DFT results

With RPBE, we obtain for the Mg-on-Ni substitutional defect at a CsCl-type NiAl Σ5 (310)[001] symmetric tilt CSL boundary (1.29 solute atoms per nm²) (remark: not checked against measurements) a segregation energy from the same sort of site in bulk NiAl (negative if bound) (most stable site) of -1.07 eV.